Simulation summary

* Ca2LaMg2Ge2O8(AsO4) (I41/acd): DFT-r2SCAN heat of formation -2.66 eV per atom
* SrCaCrF7 (Pnma): r²SCAN+U heat of formation -3.78 eV per atom
* GeSiS3 (Pc): r²SCAN+rVV10 heat of formation -0.53 eV per atom
* MgTaNb2 (P4/nmm): r²SCAN+rVV10 heat of formation 0.13 eV per atom
* InRe3N6 (R32): DFT-r2SCAN heat of formation -0.14 eV per atom
* Mg5Ta4O15 (P1): DFT-r2SCAN heat of formation -3.06 eV per atom
* LaOs3IrAs12 (R-3): DFT-r2SCAN heat of formation -0.53 eV per atom
* ScZr5ZnSb (Pmm2): r²SCAN+rVV10 heat of formation -0.29 eV per atom
* TiB (Cmcm): DFT-r2SCAN heat of formation -0.89 eV per atom [expt.: TiB (Pnma): formation enthalpy -160 kJ/mol (298 K)]
* B4AsP3 (Pmn21): r²SCAN+rVV10 heat of formation -0.38 eV per atom
* Mg3Cu3Be (P3m1): DFT-PBEsol heat of formation -0.08 eV per atom
* La3As2Se (Immm): DFT-r2SCAN heat of formation -2.03 eV per atom
* Mg6Cd6Sn12BiP23 (P1): HSEsol heat of formation -0.24 eV per atom
* RbHf7Nb2N10 (R-3m): DFT-r2SCAN heat of formation -1.62 eV per atom
* GeTaSe2 (P-6m2): r²SCAN+rVV10 heat of formation -0.49 eV per atom
* YScO3 (R3c): DFT-HSE06 heat of formation -3.69 eV per atom
* SrGeAs2 (I-42d), NM calculation: DFT-HSE06 heat of formation -0.60 eV per atom
* calcium-ferrite-type CaGa2O4: DFT-HSE06 heat of formation -2.28 eV per atom
* Lu27In7ZrN35 (R3): DFT-r2SCAN heat of formation -1.63 eV per atom
* KLiO (P4/nmm): DFT-HSE06 heat of formation -1.30 eV per atom
* CdIn2SiP4 (Pmn21): DFT-HSE06 heat of formation -0.30 eV per atom
* Y4HfN5 (C2/m): DFT-r2SCAN heat of formation -1.98 eV per atom
* SrScHf2N4 (Imma): DFT-r2SCAN heat of formation -1.74 eV per atom
* CsAgHfTe3 (Cmcm): r²SCANh heat of formation -0.94 eV per atom